Computed values

[transition-state theory on HSE06-D3(BJ)//r2SCAN+rVV10] a-SiO2 slab with 4.1 surface OH per nm², MoO2Cl2 adsorbed on a full inhibitor layer of trimethoxy(phenyl)silane (bound by SiPh(OMe)3 + H* → SiC8H11O2* + CH4O; 2.1 per nm²), 1.45 nm² periodic slab, gas held at 10 Pa (remark: not checked against measurements; one patch of a glass that a learned potential made; the slab has a lower form; with estimated vibrations): log10 θ_mol,eq (fractional, non-reactive) at 400 °C = -8.8
[transition-state theory on rev-vdW-DF2//r2SCAN+rVV10] a-Si3N4 with 4.3 NH2/nm² and 4.3 NH/nm², tetraisopropoxohafnium adsorbed on a full inhibitor layer of acetylacetone (enol) (bound by Hacac + NH2* → C5H7O2* + NH3; 3.4 per nm²), less one molecule per cell,, 1.16 nm² periodic slab, gas held at 10 Pa (remark: not checked against measurements; crowded by its periodic images; one patch of a glass that a learned potential made; the slab has a lower form; with estimated vibrations): log10 θ_mol,eq (fractional, non-reactive) at 250 °C = -8.3
[transition-state theory on optB88-vdW//r2SCAN+rVV10] clean tungsten (110) surface, tetrakis(ethylmethylamido)hafnium adsorbed on a full inhibitor layer of ethanol (bound by EtOH → C2H5O* + ½ H2; 6.7 per nm²), less one molecule per cell,, 1.48 nm² periodic slab, gas held at 10 Pa (remark: not checked against measurements; the reference layer relaxed to a lower form; with estimated vibrations): log10 θ_mol,eq (fractional, non-reactive) at 250 °C = -7.2